Calculated properties

Al$_{7}$S$_{10}$ in R32, rhombohedral / r2SCAN + SOC / valence spin splitting 5 meV / conduction spin splitting 4 meV
PuSi$_{2}$ (plutonium disilicide) in P6/mmm, hexagonal / r2SCAN meta-GGA / reflectance (450 nm) 56 % / reflectance (550 nm) 57 % / reflectance (633 nm) 60 % / reflectance (650 nm) 60 %
Y$_{2}$PtZn in Amm2, orthorhombic / r2SCAN meta-GGA / unscreened plasma energy of free electrons 3.61 eV / least unscreened plasma energy over polarisations 2.95 eV / lowest plasmon 12.71 eV / plasmonic quality −ε1/ε2 at 633 nm 0.69 / sunlight absorbed by an opaque piece 38 % / daylight through a 10 nm film 39 %
GdTa$_{3}$O$_{9}$ in Pnma, orthorhombic, 155Gd Mössbauer spectrum / r2SCAN meta-GGA / isomer shift against a source in SmPd3 (Gd) 0.62 mm/s / quadrupole coupling (Gd) 8.20 mm/s / field gradient Vzz (Gd) 18.6 ×10²¹ V/m² / field gradient's asymmetry (Gd) 0.65